Simulation summary

formula & symmetry & system & method & remark & result \\
\hline
monoclinic C$_2$H$_6$Zn & P2$_1$/c, No. 14 & at 8 GPa & LDA & - & hole mass (harmonic mean over directions) 1.236 m_e \\
C6H6N2O2Te & P-1 & at 1.5 GPa & rVV10 & doubtful & hole mass (harmonic mean over directions) 1.904 m_e \\
tetragonal C$_2$Ca & I4/mmm, No. 139 & +4.5% biaxial strain in the (001) plane, other dimensions held & AM05 & - & hole mass (harmonic mean over directions) 2.107 m_e; energy relative to the unstrained cell 20.19 meV/atom; mean in-plane stress, positive in tension 4.267 GPa \\
orthorhombic O$_6$PbSnTi$_2$ & Amm2, No. 38 & -1.5% uniaxial strain along [100], other dimensions held & r²SCAN & doubtful & hole mass (harmonic mean over directions) 0.581 m_e \\
C5H8S3 & C2/c & - & r2SCAN+rVV10 & - & hole mass (harmonic mean over directions) 2.546 m_e \\
tetragonal MgPb$_2$S$_4$Zn & I$\bar{4}$, No. 82 & at 4 GPa & r²SCAN & - & hole mass (harmonic mean over directions) 1.268 m_e \\
triclinic C$_4$H$_{12}$I$_4$N$_2$ & P$\bar{1}$, No. 2 & at 3 GPa & HLE17 & - & hole mass (harmonic mean over directions) 1.467 m_e \\
monoclinic F$_{11}$O$_5$Sb$_7$ & C2, No. 5 & at 7.5 GPa & GGA-PBEsol & - & hole mass (harmonic mean over directions) 4.896 m_e \\